DFT results

single Al atom on free-standing monolayer 1H-MoSe2 with one Se of the top layer substituted by O by HSE06+rVV10 on r²SCAN+rVV10 geometries (remark: not checked against measurements) -> ΔE‡ for downward passage through the sheet, relative to the landing site on the upper face 2.66 eV, penetration barrier from below, relative to the landing site 1.75 eV
one Bi atom on free-standing nanoporous graphene with a F-terminated one-ring pore (6 C atoms removed, 6 rim atoms each bonded to one F) by rev-vdW-DF2 on r²SCAN+rVV10 geometries (remark: not checked against measurements; a trap on the path costs more to leave; the highest hop lies on one face, not in the crossing) -> penetration barrier through the sheet from the landing site 1.18 eV
single Na atom on freestanding 1H-phase WSe2 monolayer with two Se vacancies on opposite faces at nearest sites by rev-vdW-DF2 on r²SCAN+rVV10 geometries (remark: not checked against measurements) -> penetration barrier through the sheet from the landing site 5.02 eV
one Ag atom on a substrate-free 1T-PtS2 single layer with an isolated S vacancy in the upper atomic plane of S by rev-vdW-DF2 on r²SCAN+rVV10 geometries (remark: not checked against measurements) -> ΔE‡ for downward passage through the sheet, relative to the landing site on the upper face 2.78 eV, penetration barrier from below, relative to the landing site 2.00 eV
single tantalum adatom on suspended monolayer PtSe2 (1T polytype) without defects by rev-vdW-DF2 on r²SCAN+rVV10 geometries (remark: not checked against measurements) -> penetration barrier through the sheet from the landing site 1.11 eV
one Ir atom on free-standing monolayer InSe with one Se vacancy in the upper face by RPBE on r²SCAN+rVV10 geometries (remark: not checked against measurements; a trap on the path costs more to leave; from below, a trap on the path costs more to leave) -> ΔE‡ for downward passage through the sheet, relative to the landing site on the upper face 1.12 eV, penetration barrier from below, relative to the landing site 0.65 eV
single W atom on freestanding 1H-phase NbS2 monolayer with two S vacancies on opposite faces at nearest sites by rev-vdW-DF2 (remark: not checked against measurements) -> penetration barrier through the sheet from the landing site 2.15 eV
single Ga atom on freestanding 1H-phase MoSe2 monolayer with two Se vacancies on opposite faces at nearest sites by RPBE on r²SCAN+rVV10 geometries (remark: not checked against measurements) -> penetration barrier through the sheet from the landing site 2.60 eV
one In atom on free-standing monolayer graphene with a V2 defect singly H-terminated at all 4 rim sites by HSE06+rVV10 on r²SCAN+rVV10 geometries (remark: not checked against measurements) -> penetration barrier through the sheet from the landing site 3.43 eV
one Pd atom on free-standing monolayer 1H-MoSe2 with O in place of one Se of the upper face by RPBE on r²SCAN+rVV10 geometries (remark: not checked against measurements) -> ΔE‡ for downward passage through the sheet, relative to the landing site on the upper face 3.17 eV, penetration barrier from below, relative to the landing site 3.43 eV
one Ir adatom on freestanding monolayer h-BN with a single V_B, in-plane lattice expanded by 4% biaxially by RPBE on r²SCAN+rVV10 geometries (remark: not checked against measurements; leaving the opening costs more) -> penetration barrier through the sheet from the landing site 1.30 eV
one Mo atom on free-standing monolayer 1H-MoS2 with a vacancy of one Mo and all its six S neighbours by HSE06+rVV10 on r²SCAN+rVV10 geometries (remark: not checked against measurements; the empty opening is metastable; leaving the opening costs more) -> penetration barrier through the sheet from the landing site 0.31 eV
one Cu atom on free-standing monolayer 1H-MoS2 with two S vacancies, one in each face and as close as they can be, at 2% biaxial tension by rev-vdW-DF2 on r²SCAN+rVV10 geometries (remark: not checked against measurements) -> penetration barrier through the sheet from the landing site 1.98 eV
one Hf atom on free-standing monolayer 1H-WS2 with two neighbouring S vacancies in the upper face by RPBE on r²SCAN+rVV10 geometries (remark: not checked against measurements; from below, a trap on the path costs more to leave) -> ΔE‡ for downward passage through the sheet, relative to the landing site on the upper face 4.82 eV, penetration barrier from below, relative to the landing site 1.34 eV
single Bi atom on freestanding 1H-TaS2 monolayer with one S vacancy in the top S layer by RPBE on rev-vdW-DF2 geometries (remark: not checked against measurements) -> ΔE‡ for downward passage through the sheet, relative to the landing site on the upper face 4.96 eV, penetration barrier from below, relative to the landing site 3.81 eV
one Zr atom on free-standing monolayer 1T-PtSe2 with one Se vacancy in the upper face by r²SCAN+rVV10 (remark: not checked against measurements; may not be converged; assumes that the spin changes freely; leaving the opening costs more) -> ΔE‡ for downward passage through the sheet, relative to the landing site on the upper face 3.64 eV, penetration barrier from below, relative to the landing site 0.18 eV
single Y adatom on free-standing pristine graphene by rev-vdW-DF2 on r²SCAN+rVV10 geometries (remark: not checked against measurements; assumes that the spin changes freely) -> penetration barrier through the sheet from the landing site 8.45 eV
Na/1H-MoS2 free-standing monolayer with two adjacent top-face S monovacancies (one Na atom) by rev-vdW-DF2 on r²SCAN+rVV10 geometries (remark: not checked against measurements) -> ΔE‡ for downward passage through the sheet, relative to the landing site on the upper face 6.56 eV, penetration barrier from below, relative to the landing site 6.36 eV
one Na atom on free-standing graphene with a single C vacancy, at 6% biaxial tension by rev-vdW-DF2 on r²SCAN+rVV10 geometries (remark: not checked against measurements; the saddle is unconfirmed; assumes that the spin changes freely) -> penetration barrier through the sheet from the landing site 3.22 eV
single Sc adatom on a free-standing pristine 1H-NbS2 monolayer by r²SCAN+rVV10 on rev-vdW-DF2 geometries (remark: not checked against measurements; noisy, as this method makes the sheet falsely magnetic) -> penetration barrier through the sheet from the landing site 4.04 eV
single Ni atom on a freestanding h-BN monolayer with a tetravacancy made by removing one nitrogen atom and its three nearest neighbours by HSE06+rVV10 on r²SCAN+rVV10 geometries (remark: not checked against measurements; leaving the opening costs more) -> penetration barrier through the sheet from the landing site 0.05 eV
single K atom on a freestanding h-BN monolayer with a tetravacancy made by removing one nitrogen atom and its three nearest neighbours by r²SCAN+rVV10 (remark: not checked against measurements; leaving the opening costs more) -> penetration barrier through the sheet from the landing site 0.42 eV
single W atom on free-standing graphene with a divacancy co-doped by N and O alternating over its 4 rim sites by RPBE on r²SCAN+rVV10 geometries (remark: not checked against measurements; a trap on the path costs more to leave; assumes that the spin changes freely; leaving the opening costs more) -> penetration barrier through the sheet from the landing site 2.58 eV
single lithium adatom on suspended monolayer PtS2 (1T polytype) without defects by r²SCAN+rVV10 (remark: not checked against measurements) -> penetration barrier through the sheet from the landing site 2.67 eV
one Hf atom on free-standing monolayer h-BN with a single B vacancy by HSE06+rVV10 on r²SCAN+rVV10 geometries (remark: not checked against measurements; leaving the opening costs more) -> penetration barrier through the sheet from the landing site 2.27 eV
one Ag atom on free-standing monolayer InSe with one Se vacancy in the upper face by r²SCAN+rVV10 (remark: not checked against measurements) -> ΔE‡ for downward passage through the sheet, relative to the landing site on the upper face 1.33 eV, penetration barrier from below, relative to the landing site 0.64 eV
one Nb atom on free-standing monolayer 1T-PtS2 with one S vacancy in the upper face by r²SCAN+rVV10 (remark: not checked against measurements; a trap on the path costs more to leave; from below, a trap on the path costs more to leave; assumes that the spin changes freely) -> ΔE‡ for downward passage through the sheet, relative to the landing site on the upper face 1.15 eV, penetration barrier from below, relative to the landing site 0.13 eV
one Fe atom on free-standing monolayer h-BN with a six-atom hole (one ring) whose 6 rim atoms each carry one H by HSE06+rVV10 on r²SCAN+rVV10 geometries (remark: not checked against measurements; a lower path may be missing; assumes that the spin changes freely) -> penetration barrier through the sheet from the landing site 1.26 eV
one Ir atom on free-standing monolayer 1H-MoS2 with one S vacancy in the top face, under 2% biaxial tensile strain by HSE06+rVV10 on r²SCAN+rVV10 geometries (remark: not checked against measurements; from below, a trap on the path costs more to leave) -> ΔE‡ for downward passage through the sheet, relative to the landing site on the upper face 2.72 eV, penetration barrier from below, relative to the landing site 0.34 eV
single manganese adatom on suspended monolayer HfSe2 (1T polytype) without defects by HSE06+rVV10 on r²SCAN+rVV10 geometries (remark: not checked against measurements) -> penetration barrier through the sheet from the landing site 2.31 eV
one Li atom on free-standing graphene with a Stone-Wales defect by rev-vdW-DF2 on r²SCAN+rVV10 geometries (remark: not checked against measurements) -> penetration barrier through the sheet from the landing site 3.29 eV
single Ca adatom on free-standing pristine graphene by RPBE on r²SCAN+rVV10 geometries (remark: not checked against measurements; assumes that the spin changes freely) -> penetration barrier through the sheet from the landing site 10.38 eV